DFT results

Calculations on tetrapotassium divanadate (C2, monoclinic) with r2SCAN yield a density of 2.73 g/cm³, an energy above competing phases of -10 meV/atom and a cohesive energy of 4.98 eV/atom.
Calculations on KAgTe2 (I4/mmm, tetragonal) with r2SCAN+rVV10 yield a volume of 30.7 Å³ per atom.
With r2SCAN, we obtain for Cu3Mo2Cl9 (Cm, monoclinic) an energy of formation of -0.89 eV per atom.
Calculations on LiBaAs (P63/mmc) with an optimally tuned hybrid with spin-orbit coupling yield a computed band gap of 1.68 eV.
With r2SCAN+U, we obtain for Rb10Li4Fe5O20 (Cmc21, orthorhombic) a volume of 16.8 Å³ per atom.
With r2SCAN, we obtain for C15 YCo2 a density of 7.43 g/cm³, a cohesive energy of 4.61 eV/atom and a states at Fermi level of 1.028 per eV per atom.
Calculations on cesium strontium iodide (Cmcm, orthorhombic) with r2SCAN+rVV10 yield a density of 4.29 g/cm³, an energy above competing phases of 0 meV/atom and a cohesive energy of 3.33 eV/atom. In the lab, CsSrI3 (Cmcm) shows a density of 4.25 g/cm³ (single crystal, Eu-doped).
Calculations on Ni8MnS8 (Fm-3m, cubic) with r2SCAN yield a density of 5.04 g/cm³, a cohesive energy of 4.28 eV/atom and a states at Fermi level of 0.73 per eV per atom.
Calculations on Ag2CdO2 (P41212, tetragonal) with r2SCAN yield a volume of 16.2 Å³ per atom.
With r2SCAN, we obtain for CrNiB (Cmcm, orthorhombic) (treated as non-magnetic) a bulk modulus of 277 GPa.
Calculations on SrCu3O4 (Pm-3n) (no spin) with PBE yield an energy of formation of -1.09 eV per atom.
With PBE0, we obtain for KPbF3 (R3c, rhombohedral) a volume of 20.3 Å³ per atom.
With r2SCAN+rVV10, we obtain for niobium oxide tribromide (P-421m, tetragonal) a density of 4.45 g/cm³, an energy above competing phases of -14 meV/atom and a cohesive energy of 4.38 eV/atom.
Calculations on ErCuS2 (P3m1, trigonal) with HSE06 (remark: 4f levels left out) yield a computed band gap of 2.33 eV.
Calculations on Zr6Rh2Au (I4/mcm, tetragonal) with r2SCAN yield a bulk modulus of 135 GPa.
Calculations on NiCo2O2(BO3) (P2/m, monoclinic) (element: Co) with PBEsol+U+V (U and V by linear response) yield a largest moment of an atom by PBEsol+U+V of 2.59 μB.